hydroxylated monoclinic HfO2(-111), with 2.3 terminal OH, 2.3 bridging OH and 2.3 H2O per nm², C atom (bonded to H and 2 O) of intact adsorbed HCOOH, coverage 0.76 per nm²; r2SCAN ΔSCF on r2SCAN+rVV10 geometries (remark: its lab check passed, but had no case like this; at best metastable, as a reacted form is lower; less sure, as electrons probably drifted into a level that the hole pulls down); C 1s BE (vs. E_vac of the adsorbate-free surface, one-point calibration to experiment) 294.00 eV
hydroxylated α-Al2O3(0001) (15.3 bridging OH/nm²), C atom (in a molecule with no bond to the surface; bonded to 3 H and C; one of 2 alike) of intact adsorbed tricarbonyl(2,3-dimethylbutadiene)ruthenium, adsorption density 0.73 nm⁻²; HSE06 ΔSCF on r2SCAN+rVV10 geometries (remark: its lab check passed, but had no case like this); C 1s BE (vs. E_vac of the adsorbate-free surface, one-point calibration to experiment) 289.26 eV
(101)-oriented α-cristobalite SiO2 with a single-silanol surface concentration of 4.9 × 10¹⁴ cm⁻², C atom (in CH5InN; bonded to 3 H and In) of the adsorbed product of the step O-InMe2* + NH3 → O-InMe(NH2)* + CH4 (earlier: InMe3 binds at O-H and loses Me as CH4), adsorption density 0.61 nm⁻²; HSE06 ΔSCF on r2SCAN+rVV10 geometries (remark: its lab check passed, but had no case like this; the product may have lower forms); C 1s BE (vs. E_vac of the adsorbate-free surface, one-point calibration to experiment) 290.15 eV
β-Si3N4(0001) with 6.0 OH and 6.0 NH per nm², C atom (in C12H33HfN4; bonded to 3 H and N; C-N 1.48 Å) of reacted Hf(NEtMe)4 (turned into C12H33HfN4 (with H from the slab, on O)), coverage 0.67 per nm²; r2SCAN ΔSCF on r2SCAN+rVV10 geometries (remark: its lab check passed, but had no case like this; the surface is metastable, as it has a lower form; other products may be lower); C 1s BE (vs. E_vac of the adsorbate-free surface, one-point calibration to experiment) 291.68 eV
(2×1)-reconstructed Si(100) surface with one Si–OH and one Si–H per dimer, all Si–OH on the same side of the row, C atom (in C4H12NSi; bonded to 2 H, N and C; one of 2 alike) of the adsorbed product of the step O-H* + SiH2(NEt2)2 → O-SiH2(NEt2)* + HNEt2, adsorption density 0.85 nm⁻²; r2SCAN ΔSCF on r2SCAN+rVV10 geometries (remark: its lab check passed, but had no case like this; the surface is metastable, as it has a lower form; the product may have lower forms); C 1s BE (vs. E_vac of the adsorbate-free surface, one-point calibration to experiment) 290.60 eV
hydroxylated (001) surface of monoclinic ZrO2 with 7.5 bridging OH groups per nm², C atom (in C9H21O3Ti; bonded to 3 H and C; one of 6 alike) of the adsorbed product of the step O-H* + Ti(OiPr)4 → O-Ti(OiPr)3* + iPrOH, adsorption density 0.93 nm⁻²; HSE06 ΔSCF on r2SCAN+rVV10 geometries (remark: its lab check passed, but had no case like this; the product may have lower forms); C 1s BE (vs. E_vac of the adsorbate-free surface, one-point calibration to experiment) 289.73 eV
Ru(0001), with a quarter layer of O in hcp hollows (2×2), C atom (bonded to 2 H, N and C; C-N 1.40 Å, C-C 1.52 Å; one of 3 alike) of intact adsorbed Hf(NEt2)4, coverage 0.57 per nm²; PBEsol ΔSCF on r2SCAN+rVV10 geometries (remark: its lab check passed, but had no case like this); C 1s core-level binding energy relative to E_F (calibrated against one experimental peak) 285.13 eV
bare Mo(110), C atom (bonded to 3 H and C; one of 3 alike) of intact adsorbed tBuNH2, coverage 0.89 per nm²; r2SCAN ΔSCF on r2SCAN+rVV10 geometries (remark: its lab check passed, but had no case like this); C 1s core-level binding energy relative to E_F (calibrated against one experimental peak) 284.95 eV
clean Cu(111) surface, C atom (bonded to 3 H and C) of intact adsorbed RuCpEt(CO)2, adsorption density 1.14 nm⁻²; PBEsol ΔSCF on r2SCAN+rVV10 geometries (remark: its lab check passed, but had no case like this); C 1s core-level binding energy relative to E_F (calibrated against one experimental peak) 284.29 eV